{"formula": "layer of atomic O on the Si-terminated MnP-type RhSi(011) surface", "case": "b < a < c, 5.1 × 10¹⁴ cm⁻² O", "xc": "rev-vdW-DF2", "remark": "this method missed its lab check on pure metals; metastable, as a structure with a displaced host atom lies lower", "mean adsorption energy per O atom (O taken from gaseous H2O minus H2, negative if exothermic) [eV]": -0.15}